Q: What does GGA-PBEsol give for WCoNi6 (P4/mmm) (remark: without LO-TO splitting)?
A: The highest-frequency Γ mode without LO–TO splitting is 273 cm^-1.

Task: estimate the PET-OMAD-S (machine-learned potential) result for RuPt (P4/mmm) (remark: without LO-TO splitting).
Answer: highest-frequency Γ mode without LO–TO splitting 206 cm^-1